DFT results

compound & case & theory & remark & result \\
\hline
amorphous SiBCN containing 8 atomic percent hydrogen (modeled as Si28B24N54C8H10) & one CH4 molecule & transition-state theory on PBE0-D3(BJ) on r2SCAN+rVV10 geometries & not checked against measurements; the glass is a bond-switching model; for the intact gas, which may also react with the glass; uncertain by an order of magnitude or more; a real film may be far more permeable & log10 of the permeability in mol/(m s Pa) (dilute gas, 200 °C, median over 5 cells) -35.8; log10 of the permeability in mol/(m s Pa) (dilute gas, 400 °C, median over 5 cells) -29.8 \\
organosilicate glass (SiCOH) with CH3/Si = 1/3 (Si30C10O55H30 model) & one CO2 molecule, at the bottleneck of one simulation cell, in a ring of 11 Si and 11 O, centered 1.64 Å from the nearest atom of the unperturbed glass, shortest contact O–H 2.38 Å & transition-state theory on r2SCAN+rVV10 & not checked against measurements; the glass is a bond-switching model; may hold only below about 10^5 Pa; uncertain by an order of magnitude or more; a real film may be far more permeable & log10 of the permeability in mol/(m s Pa) (that cell's, dilute gas, 25 °C) -19.4 \\